Calculated properties

DFT-HSE06 gives Si on N's site in GaAl7N8 [Cm] (an ordered alloy, on the 2a site with 3 Al + 1 Ga neighbours at a mean 1.91 Å) (remark: this charge state isn't settled) a closest silicon–nitrogen distance, charge state +5 of 1.83 Å, a displacement of Si from the lattice site in charge state +5 of 1.60 Å, a closest silicon–gallium distance, charge state +2 of 2.35 Å, a displacement of Si from the lattice site in charge state +2 of 0.14 Å, a closest silicon–aluminum distance, charge state +1 of 2.27 Å and a displacement of Si from the lattice site in charge state +1 of 0.09 Å.

DFT-r2SCAN gives a Si dopant on a Sc site in ordered Sc0.125Al0.875N [Cm, #8] (atomically ordered alloy) a closest silicon–nitrogen distance, charge state +1 of 1.77 Å, a displacement of Si from the lattice site in charge state +1 of 0.06 Å, a closest silicon–nitrogen distance, charge state 0 of 1.77 Å and a displacement of Si from the lattice site in charge state 0 of 0.06 Å.